Calculated properties

Crystal	Symmetry	Functional	Result	experiment
La2Pt4ZnSi3	P-4m2	r2SCAN meta-GGA	density 10.84 g/cc; ΔE vs. competing phases -10 meV per atom; energy of cohesion 5.73 eV atom⁻¹; density of states at the Fermi energy 0.49 per eV per atom	-
ordered AgInTe0.5Se1.5	No. 5	r2SCAN+rVV10	density 5.79 g/cc; ΔE vs. competing phases 6 meV per atom; energy of cohesion 3.21 eV atom⁻¹	-
YZn11Al	Imm2	r2SCAN meta-GGA	density 7.00 g/cc; ΔE vs. competing phases -1 meV per atom; energy of cohesion 2.05 eV atom⁻¹; density of states at the Fermi energy 0.22 per eV per atom	-
Ra8In8O19	No. 8	r2SCAN meta-GGA	density 7.96 g/cc; ΔE vs. competing phases 19 meV per atom; energy of cohesion 4.61 eV atom⁻¹	-
La5V2O12	No. 5	r2SCAN+U	density 5.73 g/cc; ΔE vs. competing phases 26 meV per atom	-
ordered Mg0.5Zn0.5Te0.5Se0.5	No. 160	r2SCAN+rVV10	density 4.51 g/cc; ΔE vs. competing phases 38 meV per atom; energy of cohesion 3.14 eV atom⁻¹	-
Ca2Rh3P	No. 213	r2SCAN meta-GGA	density 6.99 g/cc; ΔE vs. competing phases 4 meV per atom; energy of cohesion 4.78 eV atom⁻¹; density of states at the Fermi energy 0.32 per eV per atom	-
NaCa2OsO6	No. 14	r2SCAN meta-GGA	density 5.22 g/cc; ΔE vs. competing phases -21 meV per atom; energy of cohesion 5.22 eV atom⁻¹; density of states at the Fermi energy 0.16 per eV per atom	-
Sn5Se7	C2/m	r2SCAN meta-GGA	density 5.74 g/cc; ΔE vs. competing phases 29 meV per atom; energy of cohesion 3.24 eV atom⁻¹; density of states at the Fermi energy 0.17 per eV per atom	-
K2Mn3(HPO3)4	No. 166	r2SCAN+U	density 3.10 g/cc; ΔE vs. competing phases -16 meV per atom	-
monazite-type BiPO4	No. 14	r2SCAN meta-GGA	density 6.80 g/cc; ΔE vs. competing phases -88 meV per atom; energy of cohesion 4.93 eV atom⁻¹	BiPO4 (P21/m): density = 6.323 g/cm³
Ca2PtN2	Immm	r2SCAN meta-GGA	density 6.73 g/cc; ΔE vs. competing phases 150 meV per atom; energy of cohesion 4.59 eV atom⁻¹	-
ordered Cd0.75Zn0.25S	No. 215	r2SCAN+rVV10	density 4.69 g/cc; ΔE vs. competing phases 12 meV per atom; energy of cohesion 3.07 eV atom⁻¹	-
Zr2NbC3	No. 164	r2SCAN meta-GGA	density 6.95 g/cc; ΔE vs. competing phases 3 meV per atom; energy of cohesion 7.67 eV atom⁻¹; density of states at the Fermi energy 0.26 per eV per atom	-
Sc6SbO12	R-3	r2SCAN meta-GGA	density 4.48 g/cc; ΔE vs. competing phases 52 meV per atom; energy of cohesion 6.50 eV atom⁻¹; density of states at the Fermi energy 0.41 per eV per atom	-
MgV2O6	No. 15	r2SCAN+U	density 3.04 g/cc; ΔE vs. competing phases -11 meV per atom	-